Compound; Symmetry; System; Functional; Work function Φ [eV]
rhombohedral Ba2MgAu6Al (11-20); R-3m; d_slab = 10.3 Å; DFT (LDA); 4.19
monoclinic Hf2RuAu6 (001); C2/m; d_slab = 12.4 Å; r²SCAN+SOC; 4.65